formula, case, method, remark, result
an O vacancy near the interface of SiO2 on Si0.75Ge0.25(110) strained to Si, "0.1 Å into the Si0.75Ge0.25 from interface 1, total charge +1, reaction: Si-H-Si → Si-Si + H on a nearby anion", HSE06 + transition-state theory with a kT/h prefactor, one path at one site in one model; not checked against measurements, log10 of the ZPE-corrected forward rate constant in s⁻¹ at 125 °C -9.8; log10 of the ZPE-corrected forward rate constant in s⁻¹ at 400 °C -0.3
Ga dangling bond back-bonded to three N atoms near the interface of SiO₂ on the polar faces of Al₀.₂₅Ga₀.₇₅N, "0.6 Å into the Al0.25Ga0.75N from interface 1, the metal face, (0001), of Al0.25Ga0.75N against SiO2, total charge 0, reaction: Ga-F + H2O → Ga-OH + HF", HISS + transition-state theory with a kT/h prefactor, "one path at one site in one model; more than one step, with one saddle converged; not checked against measurements", log10 of the ZPE-corrected forward rate constant in s⁻¹ at 125 °C -4.4; log10 of the ZPE-corrected forward rate constant in s⁻¹ at 400 °C 2.9
"a Si dangling bond (backed by one Ge, one O and one Si) near the interface of SiO2 on Si0.5Ge0.5(001) strained to Si", "0.7 Å into the Si0.5Ge0.5 from interface 2, total charge 0, reaction: Si-H + H2O → Si-OH + H2", r2SCAN+rVV10 + transition-state theory with a kT/h prefactor, one path at one site in one model; an end point may not be fully relaxed; not checked against measurements, log10 of the ZPE-corrected forward rate constant in s⁻¹ at 125 °C -4.2; log10 of the ZPE-corrected forward rate constant in s⁻¹ at 400 °C 3.0; log10 of the ZPE-corrected reverse rate constant in s⁻¹ at 125 °C -5.0; log10 of the ZPE-corrected reverse rate constant in s⁻¹ at 400 °C 2.6
O vacancy near the interface of SiO₂ on polar 4H-SiC surfaces, "5.6 Å into the amorphous SiO2 from interface 2, the C face, (000-1), of 4H-SiC against SiO2, total charge 0, reaction: Si-Si + a free H atom → Si• + H-Si, or a bridge of H", RPBE + transition-state theory with a kT/h prefactor, one path at one site in one model; not checked against measurements, log10 of the ZPE-corrected forward rate constant in s⁻¹ at 125 °C 9.6; log10 of the ZPE-corrected forward rate constant in s⁻¹ at 400 °C 11.2; log10 of the ZPE-corrected reverse rate constant in s⁻¹ at 125 °C 2.0; log10 of the ZPE-corrected reverse rate constant in s⁻¹ at 400 °C 6.7
"N dangling bond bonded to two Ga and one Al, close to the interface of Si₃N₄ on polar Al₀.₂₅Ga₀.₇₅N faces", "0.9 Å into the Al0.25Ga0.75N from interface 2, the N face, (000-1), of Al0.25Ga0.75N against Si3N4, total charge +1, reaction: N-H + H on an anion → bare N + H2", HSE06 + transition-state theory with a kT/h prefactor, one path at one site in one model; a lower spin state wasn't relaxed; not checked against measurements, log10 of the ZPE-corrected forward rate constant in s⁻¹ at 125 °C -58.6; log10 of the ZPE-corrected forward rate constant in s⁻¹ at 400 °C -29.2
"ordinary bond between two As atoms in the near-interface region of Al₂O₃ on (001)-oriented, As-terminated GaAs", "1.5 Å into the GaAs from interface 2, the lower As-terminated (001) face of GaAs against Al2O3, total charge 0, reaction: among the atoms of As-As + H2, a step that breaks As-As, As-H, As-H, O-Al and Al-H and forms As-H, As-H and As-H", r2SCAN+rVV10 + transition-state theory with a kT/h prefactor, "one path at one site in one model; a more direct path may be much lower; more than one step, with one saddle converged; r2SCAN's zero-point terms may not suit the hybrids; not checked against measurements", log10 of the ZPE-corrected forward rate constant in s⁻¹ at 125 °C 1.8; log10 of the ZPE-corrected forward rate constant in s⁻¹ at 400 °C 6.6; log10 of the ZPE-corrected reverse rate constant in s⁻¹ at 125 °C -2.2; log10 of the ZPE-corrected reverse rate constant in s⁻¹ at 400 °C 4.2
an O vacancy near the interface of amorphous Al2O3 on amorphous SiO2, "2.6 Å into the amorphous Al2O3 from interface 1, total charge +2, reaction: H in the O vacancy + H on a nearby anion → the vacancy + H2", HSE06 + transition-state theory with a kT/h prefactor, one path at one site in one model; the H2 is bound to the site; not checked against measurements, log10 of the ZPE-corrected forward rate constant in s⁻¹ at 125 °C 9.0; log10 of the ZPE-corrected forward rate constant in s⁻¹ at 400 °C 10.8
Ga dangling bond back-bonded to three As atoms near the Al₂O₃/In₀.₅Ga₀.₅As(110) interface, "1.2 Å into the In0.5Ga0.5As from interface 1, the upper (110) face of In0.5Ga0.5As against Al2O3, total charge 0, reaction: Ga• + H2 → Ga-H + H", HSE06 + transition-state theory with a kT/h prefactor, "one path at one site in one model; the released atom ends up bonded, not free; not checked against measurements", log10 of the ZPE-corrected forward rate constant in s⁻¹ at 125 °C 5.7; log10 of the ZPE-corrected forward rate constant in s⁻¹ at 400 °C 8.9
a Ge dangling bond (backed by two O and one Ge) near the interface of GeO2 on Ge(001) (model 2), "1.1 Å into the amorphous GeO2 from interface 1, total charge 0, reaction: Ge-H → H in one of that atom's back bonds", RPBE + transition-state theory with a kT/h prefactor, one path at one site in one model; the bonds that change differ from those named; not checked against measurements, log10 of the ZPE-corrected forward rate constant in s⁻¹ at 125 °C -3.7; log10 of the ZPE-corrected forward rate constant in s⁻¹ at 400 °C 3.3; log10 of the ZPE-corrected reverse rate constant in s⁻¹ at 125 °C 4.2; log10 of the ZPE-corrected reverse rate constant in s⁻¹ at 400 °C 8.0
Ge dangling bond backed by two Ge atoms and one Si atom near the interface of SiO₂ on Si₀.₂₅Ge₀.₇₅(001) at its own lattice constant, "0.5 Å into the Si0.25Ge0.75 from interface 2, total charge 0, reaction: Ge• + HCl → Ge-Cl + H", RPBE + transition-state theory with a kT/h prefactor, one path at one site in one model; a route with other bond changes is lower; not checked against measurements, log10 of the ZPE-corrected forward rate constant in s⁻¹ at 125 °C -2.4; log10 of the ZPE-corrected forward rate constant in s⁻¹ at 400 °C 4.1
Ga dangling bond back-bonded to three N atoms near the interface of SiO₂ on the polar faces of GaN, "0.7 Å into the GaN from interface 1, the Ga face, (0001), of GaN against SiO2, total charge 0, reaction: Ga-H → bare Ga + H on a nearby anion", HSE06 + transition-state theory with a kT/h prefactor, "one path at one site in one model; more than one step, with one saddle converged; not checked against measurements", log10 of the ZPE-corrected forward rate constant in s⁻¹ at 125 °C -18.1; log10 of the ZPE-corrected forward rate constant in s⁻¹ at 400 °C -5.2; log10 of the ZPE-corrected reverse rate constant in s⁻¹ at 125 °C 7.0; log10 of the ZPE-corrected reverse rate constant in s⁻¹ at 400 °C 9.7
an N dangling bond (backed by three Ga) near the interface of Al2SiO5 on GaN(0001), "1.1 Å into the GaN from interface 2, the N face, (000-1), of GaN against Al2SiO5, total charge 0, reaction: N-H + H′2 → N-H′ + HH′", RPBE + transition-state theory with a kT/h prefactor, one path at one site in one model; not checked against measurements, log10 of the ZPE-corrected forward rate constant in s⁻¹ at 125 °C -4.8; log10 of the ZPE-corrected forward rate constant in s⁻¹ at 400 °C 2.7; log10 of the ZPE-corrected reverse rate constant in s⁻¹ at 125 °C -4.8; log10 of the ZPE-corrected reverse rate constant in s⁻¹ at 400 °C 2.7
V_S near the a-HfO₂/1L-MoS₂ interface, "1.5 Å into the monolayer MoS2 from interface 2, total charge +1, reaction: H in the S vacancy → the vacancy + H on a nearby anion", r2SCAN+rVV10 + transition-state theory with a kT/h prefactor, one path at one site in one model; not checked against measurements, log10 of the ZPE-corrected forward rate constant in s⁻¹ at 125 °C -8.4; log10 of the ZPE-corrected forward rate constant in s⁻¹ at 400 °C 0.6
Si dangling bond with two N and one O back bonds near the Si(001)/Si₄O₅N₂ interface, "1.9 Å into the amorphous Si4O5N2 from interface 1, total charge 0, reaction: Si-H + H2S → Si-SH + H2", r2SCAN+rVV10 + transition-state theory with a kT/h prefactor, one path at one site in one model; an end point may not be fully relaxed; not checked against measurements, log10 of the ZPE-corrected forward rate constant in s⁻¹ at 125 °C -13.7; log10 of the ZPE-corrected forward rate constant in s⁻¹ at 400 °C -2.6
O dangling bond (backed by one Al and one H) near the interface of amorphous Al2O3 on monolayer WSe2, "0.9 Å into the amorphous Al2O3 from interface 2, total charge 0, reaction: O-H → bare O + H on a nearby anion", RPBE + transition-state theory with a kT/h prefactor, one path at one site in one model; not checked against measurements, log10 of the ZPE-corrected forward rate constant in s⁻¹ at 125 °C 3.1; log10 of the ZPE-corrected forward rate constant in s⁻¹ at 400 °C 7.3
"interfacial Si dangling bond (O₂Si back-bonds) at the Si(001)/SiO₂ interface, structural model 2", "0.9 Å into the amorphous SiO2 from interface 1, total charge 0, reaction: Si-F + H2O → Si-OH + HF", r2SCAN + transition-state theory with a kT/h prefactor, one path at one site in one model; not checked against measurements, log10 of the ZPE-corrected forward rate constant in s⁻¹ at 125 °C -3.6; log10 of the ZPE-corrected forward rate constant in s⁻¹ at 400 °C 3.4
Si dangling bond (Si₂Ge back-bonds) near the interface of HfO₂/SiO₂ with Si₀.₇₅Ge₀.₂₅(001) strained to the Si lattice, "0.4 Å into the Si0.75Ge0.25 from interface 1, the upper (001) face of Si0.75Ge0.25 against SiO2, total charge 0, reaction: Si• + NH3 → Si-NH2 + H", HISS + transition-state theory with a kT/h prefactor, "one path at one site in one model; the bonds that change differ from those named; the released atom ends up bonded, not free; not checked against measurements", log10 of the ZPE-corrected forward rate constant in s⁻¹ at 125 °C -3.3; log10 of the ZPE-corrected forward rate constant in s⁻¹ at 400 °C 3.5